Computed values

[ωB97M-V//ωB97X-D3(BJ)] gas-phase conversion of Mo(OH)₃Cl₂ to Mo(OH)₄Cl via protonolysis by H₂O with release of HCl (remark: this method missed its lab check on transition metals' reaction enthalpies): reaction enthalpy at 298 K = 8.6 kJ/mol, Gibbs energy of reaction at 100 °C and 1 bar = 11.5 kJ/mol, Gibbs energy of reaction at 200 °C and 1 bar = 12.0 kJ/mol, Gibbs energy of reaction at 300 °C and 1 bar = 12.3 kJ/mol, Gibbs energy of reaction at 400 °C and 1 bar = 12.5 kJ/mol
[HSE06 ΔSCF on r2SCAN+rVV10 geometries] clean Ge(100)-p(2×2) surface with asymmetric dimers, Si atom (bonded to H and 3 N) of intact adsorbed SiH(NMe2)3, adsorption density 0.78 nm⁻² (remark: its lab check passed, but had no case like this): core-level Si 2p3/2 binding energy (from the vacuum level of the adsorbate-free surface, calibrated to one measured line) = 107.46 eV
[harmonic transition-state theory on RPBE//rev-vdW-DF2] N(CH₃)₂* dissociation to CH₃NCH₂* + H* on the RuAl(110) surface exposing both Al and Ru: log10 of the forward rate constant in s⁻¹ (200 °C) = 10.3, log10 of the forward rate constant in s⁻¹ (300 °C) = 10.7, log10 of the forward rate constant in s⁻¹ (400 °C) = 11.0, log10 of the backward rate constant in s⁻¹ (300 °C, per site at unit coverages) = 4.5
[r2SCAN+rVV10] isolated slab of 6 cation layers cleaved from bulk Fm-3m fluorite CeO₂ parallel to (111), 1×2, no adsorbates, 2 Y_Ce + 1 V_O / 102 Å², dopants in the outermost cation layer (remark: not checked against measurements): solution energy (taking up bixbyite Y2O3 and giving off fluorite CeO2) = 0.292 eV per Y, change on doping in the vacuum-level step (face near the dopants minus far face) = -0.31 eV
[r2SCAN molecular dynamics] Sb₂Te₃, Sb recoil, tetradymite-type (R-3m), 6-fold Te coordination of the PKA, 140 atoms, 0 K, r2SCAN+rVV10 lattice constants, PKA direction [-0.49 -0.51 1 -0.26] in four-index hexagonal notation, 24° from the nearest PKA→neighbour bond vector, passing 1.3 Å from the Te atom 2.9 Å along its path: greatest kinetic energy of any other atom (after a recoil of 6.91 eV) = 2.8 eV, greatest kinetic energy of any other atom (after a recoil of 9.95 eV) = 4.2 eV, greatest kinetic energy of any other atom (after a recoil of 11.9 eV) = 5.1 eV, greatest kinetic energy of any other atom (after a recoil of 13.1 eV) = 5.6 eV, greatest kinetic energy of any other atom (after a recoil of 14.3 eV) = 6.1 eV
[harmonic transition-state theory on RPBE//rev-vdW-DF2] the reaction SiH2I2* → SiH2I* + I* on Si-terminated TaSi2(10-12) precovered with 7.9 CH3O per nm², 1.53 nm² cell (remark: the surface itself rearranges; the layer rearranges into a lower form than its reference; an adsorbed state may be short-lived; it may split as it lands; the layer has a lower arrangement that the search missed; counts from the reactant's rearranged layer; the top may be too high, as its layer is in a higher form than the reactant's; the search may have missed a lower arrangement of the layer; may include a further rebuilding of the surface; the barrier may be far too high, as the top wasn't joined to the reactant; no saddle, as the path falls straight to the products; further bonds break past the saddle; the reactant is unbound in this method, so this means little): log10 of the forward rate constant in s⁻¹ (200 °C) = -15.9, log10 of the forward rate constant in s⁻¹ (300 °C) = -11.1, log10 of the forward rate constant in s⁻¹ (400 °C) = -7.8
[r2SCAN+rVV10] Se-site Mg in free-standing 2H-WSe₂ single layer (remark: such values missed their lab check): transition level above valence band (+1/0) = 0.30 eV, transition level below conduction band (+1/0) = 1.40 eV, transition level relative to the vacuum level (+1/0) = -5.04 eV, transition level above valence band (0/-1) = 1.48 eV, transition level below conduction band (0/-1) = 0.22 eV, transition level relative to the vacuum level (0/-1) = -3.86 eV
[rev-vdW-DF2] (101)-oriented alpha-cristobalite SiO₂ with 4.9 Q3 Si-OH surface sites per nm², band of the rock of CH3 bonded to Si (mixed with the antisymmetric Si-C stretch of CH3 bonded to Si; the 2nd highest in wavenumber of 3 such; 2 modes per cell) at the reacting site before the step O-SiMe3* + SiH2Cl2 → O-SiH2Cl* + SiMe3Cl (earlier: SiMe3(NMe2) binds at O-H and loses NMe2 as HNMe2), supercell cross-section 1.6 nm² (remark: such values missed their lab check in r2SCAN+rVV10): harmonic wavenumber (intensity-weighted mean) = 747 cm-1